{"compound": "Zn5RhLa2", "space_group": "Cmcm", "method": "DFT (r2SCAN)", "ρλ figure of merit along the worst transport axis [×10⁻¹⁶ Ω m²]": 32.2}
{"compound": "SnAl3IrY3Ge", "space_group": "P-6", "method": "DFT (r2SCAN)", "ρλ figure of merit along the worst transport axis [×10⁻¹⁶ Ω m²]": 39.2}
{"compound": "Pt2FeGa", "space_group": "P4/mmm", "method": "DFT (r2SCAN)", "ρλ figure of merit along the worst transport axis [×10⁻¹⁶ Ω m²]": 18.1}
{"compound": "Ta10LaBa4O30", "space_group": "Imm2", "method": "DFT (r2SCAN)", "ρλ figure of merit along the worst transport axis [×10⁻¹⁶ Ω m²]": 145}
{"compound": "AgYbSi", "space_group": "P-62m", "method": "DFT (r2SCAN)", "ρλ figure of merit along the worst transport axis [×10⁻¹⁶ Ω m²]": 21.6, "transport spin polarization [%]": 36}
{"compound": "La5Si2Sb", "space_group": "I4/mcm", "method": "DFT (r2SCAN)", "ρλ figure of merit along the worst transport axis [×10⁻¹⁶ Ω m²]": 37.8, "transport spin polarization [%]": 28}
{"compound": "Ni2ThLa", "space_group": "P21/m", "method": "DFT (r2SCAN)", "ρλ figure of merit along the worst transport axis [×10⁻¹⁶ Ω m²]": 18.1}
{"compound": "AgNi3Ca2As4", "space_group": "P-4m2", "method": "DFT (r2SCAN)", "ρλ figure of merit along the worst transport axis [×10⁻¹⁶ Ω m²]": 36.8}